- Sc3Ni2Hg in P4/mmm, on the lattice of Sc3Ni2Zn: HSE06 computed band gap 0.00 eV
- RhNiCuSi in F-43m: HSE06 atomic volume 11.7 A^3/atom
- FeSnF6 in R-3: PBEsol lowest q = 0 optical phonon frequency ν_opt (minus sign if imaginary) 89.44 cm⁻¹
- Cu6MgAl in P-6m2: HSE06 computed band gap 0.00 eV
- InSbSeTe2 in C2/m, uniaxial strain ε = +3% along [010]: MACE-MPA-0+D3(BJ) (machine-learned potential) atomic volume 29.8 A^3/atom
- Rb3ScAl2Sb3H3 in R3: r2SCAN+D3(BJ)-ATM ε(0) 9.3
- La4Zn3Ga in R-3m: PET-OMAD-S (machine-learned potential) C11 81.13 GPa, C12 43.09 GPa, C13 31.98 GPa, C33 92.60 GPa, C44 8.65 GPa
- Zn4SeTe3 in P3m1: HSE06 incompressibility 50 GPa